First-principles data

LAK on r2SCAN geometries predicts that an In atom (neighbours O at 2.09, 2.13, 2.18, 2.21, 2.26 and 2.34 Å; nearest metal Zn at 2.93 Å; 5.14 Å from the defect) at an O vacancy (charge +1; the missing O was bonded to 2 In and 1 Ga; nearest metals Ga at 1.3 Å, In at 1.9 Å, In at 2.7 Å, Ga at 3.3 Å and Zn at 3.6 Å) in low-density amorphous InGaZnO4 (5.53 g/cm³) (remark: not checked against measurements; a learned potential made the glass; the isotropic part lacks core polarization; this form is never the stable one in HSE06) has a Fermi contact term for ¹¹⁵In of 50.6 MHz, a principal hyperfine parameter A_ii of ¹¹⁵In (smallest in magnitude) of 48.8 MHz, a ¹¹⁵In A-tensor principal value (middle by absolute value) of 49.2 MHz and a principal ¹¹⁵In hyperfine coupling constant of greatest magnitude of 53.9 MHz.